Computed values

Within MACE-MPA-0 (machine-learned potential), Ba3Zn2Sb4 (C2/m) is found to have a ΔE_f of -0.75 eV atom⁻¹.
FrCdICl2 (P4/mmm) was studied in PET-MAD-S 1.6 (machine-learned potential), where its ΔE_f equals -1.60 eV atom⁻¹.
InAl3As3Bi (P3m1) was studied in LAK, where its ΔE_f equals -0.31 eV atom⁻¹.
Within hybrid DFT (HSE06), MgAg2SnS4 (P-42m) is found to have a ΔE_f of -0.64 eV atom⁻¹.